Computed values

| Formula | Symmetry | System | Method | Remark | Result |
|---|---|---|---|---|---|
| D022 TaNi3 | - | under biaxial strain of -2.4% in the (100) plane | PET-OMat-S (machine-learned potential) | - | total energy per atom referenced to zero strain 12.07 meV per atom; average of the two in-plane principal stresses (tension taken as positive) -6.847 GPa |
| Cu2CdSiSe4 | Pmn21 | +2% uniaxial strain along [100], other dimensions held | r²SCAN | - | total energy per atom referenced to zero strain 2.805 meV per atom; uniaxial stress (tension positive) 1.980 GPa |
| SrHfO3 | No. 148 | under biaxial strain of +1% in the (0001) plane | PBEsol | - | total energy per atom referenced to zero strain 2.668 meV per atom; average of the two in-plane principal stresses (tension taken as positive) 2.917 GPa |
| Zn2SnGeN4 | I-4 | +1% uniaxial strain along [001], other dimensions held | PBEsol | - | total energy per atom referenced to zero strain 0.882 meV per atom; uniaxial stress (tension positive) 2.290 GPa |
| Ga3AlAs2Sb2 | P3m1 | -2% biaxial strain in the (11-20) plane | PBEsol | - | total energy per atom referenced to zero strain 7.583 meV per atom; average of the two in-plane principal stresses (tension taken as positive) -2.452 GPa |
| SiC | No. 24 | biaxially strained by +1% in the (001) plane, cell otherwise fixed | PET-OMAD-S (machine-learned potential) | - | total energy per atom referenced to zero strain 2.706 meV per atom; average of the two in-plane principal stresses (tension taken as positive) 3.932 GPa |
| Al2BP2As | No. 156 | under biaxial strain of -1.5% in the (10-10) plane | WC | - | total energy per atom referenced to zero strain 5.468 meV per atom; average of the two in-plane principal stresses (tension taken as positive) -3.251 GPa |
| YNbSe4 | No. 15 | under biaxial strain of -2% in the (010) plane | HSE06 | - | total energy per atom referenced to zero strain 8.220 meV per atom; average of the two in-plane principal stresses (tension taken as positive) -2.705 GPa |
| BaSrAgBi | No. 216 | under biaxial strain of +4.5% in the (111) plane | PET-OMAD-S (machine-learned potential) | - | total energy per atom referenced to zero strain 22.44 meV per atom; average of the two in-plane principal stresses (tension taken as positive) 2.272 GPa |
| Pd2In3 | No. 164 | +2.4% uniaxial deformation along [0001], cell otherwise fixed | optB88-vdW | doubtful | total energy per atom referenced to zero strain 4.935 meV per atom |
| RbCd4P2As | No. 166 | under biaxial strain of +1% in the (0001) plane | r²SCAN | - | total energy per atom referenced to zero strain 1.740 meV per atom; average of the two in-plane principal stresses (tension taken as positive) 1.053 GPa |
| Mg2CuAlSe4 | No. 121 | under biaxial strain of +1.5% in the (100) plane | SOGGA | - | total energy per atom referenced to zero strain 1.702 meV per atom; average of the two in-plane principal stresses (tension taken as positive) 0.783 GPa |
| PtS | No. 131 | [001]–[100] shear strain: +2.25% | PBEsol | - | total energy per atom referenced to zero strain 0.810 meV per atom; stress in shear 0.632 GPa |
| CuO | No. 131 | under biaxial strain of +4.5% in the (100) plane | PET-MAD-S 1.6 (machine-learned potential) | - | total energy per atom referenced to zero strain 44.19 meV per atom; average of the two in-plane principal stresses (tension taken as positive) 14.26 GPa |
| brookite TiO2 | - | [100]–[001] shear strain: +4.5% | N12 | - | total energy per atom referenced to zero strain 6.841 meV per atom; stress in shear 4.585 GPa |
| rhombohedral graphite (C) | R-3m | +2% uniaxial strain along [11-20] | LDA | - | total energy per atom referenced to zero strain 10.56 meV per atom; uniaxial stress (tension positive) 20.25 GPa |